Calculated properties

compound	system	theory	remark	mean optical permittivity
Hf0.5Zr0.5O2 with the monoclinic P21/c structure and dual cation substitution by Sr (6.25%) and W (6.25%)	stress-free, one quasi-random Hf14Zr14Sr2W2O64 cell	PBEsol	not checked against measurements	5.23